| Formula | Space group | Case | Method | Remark | Result |
|---|---|---|---|---|---|
| tetragonal Ta$_4$FeZn | P4/mcc | - | HSE06 | - | theoretical band gap 0.0 eV |
| tetragonal Y$_4$RuNi$_3$ | P4/mmm | (110)-oriented surface, 11.8 Å film | r2SCAN | - | avg. NN distance r$_{NN}$ 2.800 angstrom; distance between the top and bottom atomic planes of the slab 9.646 angstrom; minimum distance between any two atoms 2.690 angstrom |
| orthorhombic Au$_2$InSn | Pmmn | (100)-oriented surface, 6.4 Å film | r2SCAN+SOC | - | electron work function 4.4 eV |
| tetragonal LaSc$_2$Ni | P4/mmm | - | PBEsol | - | DOS near E$_F$ (about ±0.2 eV) 1.132 states/eV per atom; average band velocity magnitude at E$_F$ 3.132 10⁵ m/s; G$_H$ 30.19 GPa; Young's modulus (Voigt–Reuss–Hill average) 77.54 GPa; elastic stiffness constant C$_{11}$ 113.3 GPa; elastic stiffness constant C$_{12}$ 42.57 GPa |
| rhombohedral Ca$_5$Y$_3$S$_8$ | R$\bar{3}$m | - | r2SCAN | - | unit-cell edge length a 7.917 angstrom; lattice parameter c 19.53 angstrom |
| tetragonal Ti$_2$RhCuAl$_8$ | P4/mmm | Hg$_{\mathrm{Al}}$ defect (next to 5 Al, 2 Rh and 2 Ti), 1 in 16 | r2SCAN | - | DOS near E$_F$ (about ±0.4 eV) 0.485 states/eV per atom |
| Y$_2$AuSi$_2$ | - | slab cut parallel to the (100) plane, about 10 Å thick (on the ordered crystal's own axes), with La for the outermost Y | r2SCAN | - | DOS near E$_F$ (about ±0.2 eV) 0.526 states/eV per atom |
| orthorhombic Ba$_3$SnS$_4$ | Pmm2 | Va$_{\mathrm{S}}^{0}$ defect (next to 5 Ba and 1 Sn), 32-atom cell, from the pure elements | r2SCAN | - | formation energy 4.0 eV |
| tetragonal Li$_2$SnF$_6$ | P4$_2$/mnm | (001)-oriented surface, 13.8 Å film | PET-OMat-S+D3(BJ) (machine-learned potential) | - | surface energy γ 0.4 J/m^2 |
| Ca5Ge3H | I4/mcm | - | PBEsol | doubtful: it relaxed to a cell whose proportions differ from the given one's by over 8% | DOS near E$_F$ (about ±0.4 eV) 0.484 states/eV per atom |
| orthorhombic PbCdSn$_2$Se$_4$ | Pmmm | Cd$_{\mathrm{Sn}}^{0}$ defect, 32-atom cell, from the pure elements | PBEsol | - | formation energy 0.0 eV |
| monoclinic BaZrAs$_2$O$_8$ | C2/m | Y$_{\mathrm{Ba}}$ defect, 1 in 4 | r2SCAN | doubtful: the moment doesn't fit the electron count, so bands are partly filled on this k-mesh | net magnetic moment of the simulation cell (spin only) 0.630 μB; maximum local spin moment 0.060 μB |